Q: What does r2SCAN give for AlAs (F4̄3m) ((111)[112̄] shear at a constant hydrostatic pressure of 4 GPa, other stress components relaxed, stress and strain relative to the hydrostatic state)?
A: The separation of the aluminum–arsenic neighbours most extended by the load when sheared to 0% strain is 2.419 angstrom, the separation of the aluminum–arsenic neighbours most extended by the load when sheared to 1.4% strain is 2.419 angstrom, the separation of the aluminum–arsenic neighbours most extended by the load when sheared to 3.5% strain is 2.419 angstrom, the separation of the aluminum–arsenic neighbours most extended by the load when sheared to 7% strain is 2.422 angstrom, the separation of the aluminum–arsenic neighbours most extended by the load when sheared to 10.5% strain is 2.425 angstrom and the separation of the aluminum–arsenic neighbours most extended by the load when sheared to 14% strain is 2.430 angstrom.